Simulation summary

Formula; Symmetry; Case; Theory; Remark; Result
HfO2 (amorphous, 6.7 surface OH per nm²); -; N atom (bonded to N and O) of intact adsorbed N2O, 0.84 nm⁻² coverage; HSE06 ΔSCF on r²SCAN+rVV10 geometries; "not checked against measurements; one small patch, and a learned potential made the glass; less sure, as electrons probably drifted into a level that the hole pulls down; functionals disagree widely"; core-level N 1s binding-energy shift (relative to N bonded to N and O in gaseous N2O) -1.92 eV
Si3N4 on Si(001); -; "N atom (bonded to 2 Si at 1.64 to 1.68 Å with an angle of 130°; 0.2 Å into the amorphous Si3N4 from the interface) in a stack"; r²SCAN ΔSCF on HSE06 geometries; "atoms' shifts narrowly missed their lab check; one small model of the interface"; N 1s BE shift (reference: mean peak position inside the amorphous Si3N4 film) -2.22 eV
bare (0001) face of beta-Si3N4; -; "N atom (in C4H11NSi; bonded to 2 C and Si, and to Si of the surface) of reacted SiMe3(NMe2) (split into C4H11NSi (on N and Si), H (on N) and CH3 (on Si)), 0.67 nm⁻² coverage"; HSE06 ΔSCF on r²SCAN+rVV10 geometries; "not checked against measurements; the surface is metastable, as it has a lower form; other products may be lower"; XPS chemical shift of N 1s with respect to N bonded to 2 C and one Si in gaseous (dimethylamino)trimethylsilane 2.83 eV
α-cristobalite SiO2(101) with 4.9 single silanols per nm²; -; "N atom (in CH4Cl2HfN; bonded to H, C and Hf; accepting an H bond from O) of the adsorbed product of the step O-HfCl3* + MeNH2 → O-HfCl2(NHMe)* + HCl (earlier: HfCl4 binds at O-H and loses Cl as HCl), coverage 0.61 per nm²"; PBEsol ΔSCF on r²SCAN+rVV10 geometries; "not checked against measurements; the product may have lower forms"; core-level N 1s binding-energy shift (relative to N bonded to 2 H and C in gaseous MeNH2) -1.26 eV
Ir(111) (clean surface); -; "N atom (in N2; bonded to N) of reacted N2O (split into N2 (on Ir) and O (on Ir)), 0.98 nm⁻² coverage"; RPBE ΔSCF on r²SCAN+rVV10 geometries; "not checked against measurements; other products may be lower"; N 1s XPS BE shift (ref. N bonded to N in N2O gas, adsorbate-free surface WF added) -4.10 eV
Mo(110), with half a layer of O in threefold hollows (2×1); -; "N atom (in C8H24N4Ta; bonded to 2 C and Ta; one of 3 alike) of reacted Ta(NMe2)5 (split into C8H24N4Ta (on Mo and O) and C2H6N (on Mo)), coverage 0.89 per nm²"; RPBE ΔSCF on r²SCAN+rVV10 geometries; "not checked against measurements; other products may be lower; the hole is probably overscreened in this small cell"; N 1s core-level shift with respect to the mean of the nonequivalent N sites bound to 2 C and Ta in gaseous PDMAT after adding the adsorbate-free surface's work function 0.55 eV
Ru(0001) (clean surface); -; N atom (bonded to H and 2 Si) of intact adsorbed SiMe3(NHSiMe3), 0.99 nm⁻² coverage; PBEsol ΔSCF on r²SCAN+rVV10 geometries; "not checked against measurements; at best metastable, as a reacted form is lower"; core-level N 1s binding-energy shift (relative to N bonded to H and 2 Si in gaseous SiMe3(NHSiMe3), after adding the adsorbate-free surface's work function) -0.62 eV
gallium(III) nitride; -; Ga self-interstitial, charge +1, atom: N with 5 Ga at 2.01 to 2.10 Å, 2.1 Å from the defect; PBEsol ΔSCF on r²SCAN geometries; such values missed their lab check; N 1s binding energy shift with respect to the pristine bulk 0.74 eV
clean CoSi2(111) surface with Si–Co–Si trilayer termination; -; N atom (bonded to 2 H and C, and to Si of the surface) of intact adsorbed aniline, 0.91 nm⁻² coverage; PBEsol ΔSCF on r²SCAN+rVV10 geometries; not checked against measurements; core-level N 1s binding-energy shift (relative to N bonded to 2 H and C in gaseous aniline, after adding the adsorbate-free surface's work function) 0.85 eV
TiN(001)/a-HfO2/TiN(001) MIM structure with 5.2 added oxygen atoms per nm²; -; "N atom (bonded to 6 Ti at 2.08 to 2.16 Å; 3.0 Å from the defect's centre; 2.2 Å into the electrode from the electrode's outer plane) at an N vacancy (4.3 Å into the electrode from the electrode's outer plane) in a stack"; LAK ΔSCF on r²SCAN geometries; "atoms' shifts narrowly missed their lab check; one small model of the interface; the stack has a lower, rebuilt form; includes a wider rearrangement of the stack"; N 1s binding energy shift with respect to the same atom without the defect 0.45 eV
α-Al2O3; R-3c; C on Al's site next to N on O's site, charge -2, atom: N with 1 C at 1.22 Å and 3 Al at 1.91 to 2.10 Å, part of the defect; r²SCAN ΔSCF; such values missed their lab check; "N 1s XPS chemical shift vs. N on the O site (q = -1) 2.85 eV; N 1s BE shift due to initial-state effects, relative to the N-on-O defect at q = -1 2.71 eV; final-state screening term in ΔE_B(N 1s) relative to N_O(q = -1) 0.14 eV"
clean (110) surface of NiAl; -; N atom (bonded to N and O, and to Ni of the surface) of intact adsorbed N2O, 1.08 nm⁻² coverage; RPBE ΔSCF on r²SCAN+rVV10 geometries; "not checked against measurements; at best metastable, as a reacted form is lower"; core-level N 1s binding-energy shift (relative to N bonded to N and O in gaseous N2O, after adding the adsorbate-free surface's work function) -8.06 eV